Formula, Symmetry, Case, Theory, Remark, Work function [eV]
(110)-oriented Fe4PdNi5 surface, "Pmmm, no. 47", 8.2 Å film, DFT (r2SCAN), -, 4.9
(100)-oriented Sr3Zn2Sn2 surface, "Immm, no. 71", 11.4 Å film, DFT (PBEsol), -, 3.3
Zr3Mn3Ge2Si, -, "thin (10-10)-oriented layer, about 11 Å thick (on the ordered crystal's own axes)", DFT (r2SCAN), -, 3.6
(110)-oriented Zr4Ag surface, "I4/m, no. 87", 15.1 Å film, TM, -, 3.4
(110)-oriented YAuAgAl surface, "F-43m, no. 216", 7.1 Å film, TASK, -, 3.3
(0001)-oriented CoPt2Al4 surface, "R-3m, no. 166", 20.3 Å film, hybrid DFT (HSE06), -, 4.3
(101)-oriented Mg4AlSn surface, "P4/mmm, no. 123", 3.9 Å film, DFT (r2SCAN), -, 3.8
IrNi4, -, "(100) film, about 8 Å thick ({310} on the underlying cubic axes), with Pt for the outermost Ni", HISS, doubtful, 4.7
(0001)-oriented MoZn3 surface, "P63/mmc, no. 194", 11.1 Å film, hybrid DFT (HSE06), -, 4.5
(001)-oriented AgSn2Bi surface, "Cmcm, no. 63", 8.5 Å film, GAM, doubtful, 4.0
(110)-oriented VNi2Zn surface, "P4/mmm, no. 123", 9.0 Å film, hybrid DFT (HSE06), -, 4.4
(11-20)-oriented Ti2GaC MAX phase surface, -, 4.6 Å film, hybrid DFT (HSE06), -, 3.6
YbAu2Si2, I4/mmm, "(100) surface, 6.4 Å film", DFT (PBEsol), -, 4.4
(11-20)-oriented Ag5Al3 surface, "R3m, no. 160", 7.3 Å film, hybrid DFT (HSE06), -, 4.2
(10-11)-oriented Ag5Al2 surface, "R-3m, no. 166", 5.0 Å film, DFT (PBEsol), "doubtful: the cells may differ in a second way, such as a distortion that only some of them made, so their differences needn't come from the stated change", 4.4
(100)-oriented PdCo2Ge2 surface, "P4/mbm, no. 127", 6.8 Å film, DFT (PBEsol), -, 4.9